formula & space group & system & theory & remark & formation energy [eV/atom] \\
\hline
YInAl6O12 & P1 & - & LDA & doubtful: it includes the strain energy of another functional's geometry & -3.18 \\
Sr$_6$AlGaN$_6$ & P$\bar{6}$, no. 174 & - & PW91 & - & -1.01 \\
HfSnS$_4$ & Imma, no. 74 & - & r2SCAN & doubtful: it includes the strain energy of another functional's geometry & -1.11 \\
In$_2$Al$_2$N$_3$P & Cm, no. 8 & - & r2SCAN & - & -0.57 \\
AlGa$_2$N$_3$ & P$\bar{3}$m1, no. 164 & - & WC & doubtful: it includes the strain energy of another functional's geometry & -0.53 \\
HfPtSe4 & - & sheet & PBE & - & -0.81 \\
AgCuAl$_3$ & P3m1, no. 156 & - & PET-MAD-S 1.6 (machine-learned potential) & - & -0.05 \\
Pd$_2$SiGe & Pmc2$_1$, no. 26 & - & r2SCAN & doubtful: it includes the strain energy of another functional's geometry & -0.45 \\
TaSiC$_2$ & P6$_3$mc, no. 186 & - & PBE & doubtful: it includes the strain energy of another functional's geometry & 0.07 \\
L12 AuAg$_3$ & Pm$\bar{3}$m, no. 221 & - & WC & doubtful: it includes the strain energy of another functional's geometry & -0.03 \\
BiSbSeTe$_2$ & R3m, no. 160 & - & PET-MAD-S 1.6+D3(BJ) (machine-learned potential) & - & -0.29 \\
ScGaAl$_2$O$_6$ & R3, no. 146 & - & BLYP & doubtful: it includes the strain energy of another functional's geometry & -2.91 \\